Simulation summary

ZrAuCu3Ni (#160); EAM (force field); vt (polycrystal) 2.184 km/s; Debye temperature from elastic wave velocities 305.3 K